In5 Pt1 Zr1 (P4/mmm), neutral interstitial C atom (C(i)), supercell size: 28 atoms, reference: pure elements / r2SCAN+SOC (remark: doubtful: it includes the strain energy of another functional's geometry) / E_f 2.69 eV
Ga3 Ge1 Pd4 (R3), neutral interstitial B atom (B(i)), supercell size: 32 atoms, reference: pure elements / DFT (PBEsol) / E_f 2.82 eV
Mo2 Nb3 (I4/mmm), neutral Nb monovacancy (V(Nb)) (14-fold site), 25-atom host supercell, Mo-rich regime / HSE06 hybrid DFT (remark: doubtful: it includes the strain energy of another functional's geometry) / E_f 4.27 eV
Bi5SbTe9 (P3m1), neutral Sb interstitial, 45-atom cell, from the pure elements / HSE06+D3(BJ) (remark: doubtful: it includes the strain energy of another functional's geometry) / E_f 2.12 eV
Br1 Cl2 Cs4 H1 (P2/m), neutral Cs monovacancy (V(Cs)) (next to 2 Br, 3 Cl and 1 H), supercell size: 32 atoms, reference: pure elements / PET-OMat-S (machine-learned potential) / E_f 2.26 eV
Ga7 Pd1 Y2 (P4mm), neutral Ga monovacancy (V(Ga)) (site 5 of 5), supercell size: 30 atoms, reference: pure elements / r2SCAN meta-GGA / E_f 0.04 eV
Ni8 Ru1 (I4/mmm), neutral Ni monovacancy (V(Ni)) (next to 10 Ni and 2 Ru), 27-atom host supercell, Ni-rich regime / DFT (PBEsol) / E_f 1.75 eV
Cu1 Hf3 Zn8 (Cm), neutral interstitial N atom (N(i)), supercell size: 36 atoms, reference: pure elements / optB88-vdW (remark: doubtful: it includes the strain energy of another functional's geometry) / E_f -1.20 eV
Al2 As8 Ga1 In5 (Pm), neutral Al monovacancy (V(Al)) (site 1 of 2), supercell size: 32 atoms, reference: pure elements / MACE-MPA-0 (machine-learned potential) / E_f 2.82 eV
Pt9 Sn1 Zr2 (P4/mmm), neutral Sn antisite on the Pt site (Sn(Pt)) (site 2 of 4), supercell size: 24 atoms, reference: pure elements / r2SCAN+SOC (remark: doubtful: it includes the strain energy of another functional's geometry) / E_f 2.60 eV
N6 Ta3 Ti1 W2 (P3m1), neutral W monovacancy (V(W)) (site 1 of 2), supercell size: 48 atoms, reference: pure elements / DFT (PBEsol) / E_f -1.38 eV
Ca2Ag5Zn5 (Pmmm), neutral Ca vacancy (next to 10 Ag and 8 Zn), 24-atom cell, from the pure elements / r2SCAN+rVV10 / E_f 2.79 eV